HSE06 on r²SCAN geometries gives an In atom (bonded to 5 O at 2.06 to 2.24 Å) in am-InGaZnO4 (defect-free, melt-quenched sample 5) (remark: such values missed their lab check, which had only other elements; a learned potential made the glass) a quadrupole coupling C_Q of ¹¹⁵In of 337 MHz. DFT (r2SCAN) predicts that an In atom (bonded to 5 O; 3.31 Å from the defect) at an O vacancy (charge 0; the missing O was bonded to 2 In and 1 Zn; nearest metals In at 1.7 Å, Zn at 1.8 Å, In at 1.9 Å, In at 3.3 Å and Zn at 3.3 Å) in a-InGaZnO (In:Ga:Zn = 3:1:1) (remark: such values missed their lab check, which had only other elements; a learned potential made the glass; it may ionize in a larger cell; includes a lasting rearrangement of the glass) has a quadrupole coupling C_Q of ¹¹⁵In of 87 MHz and a field-gradient asymmetry η of 0.79.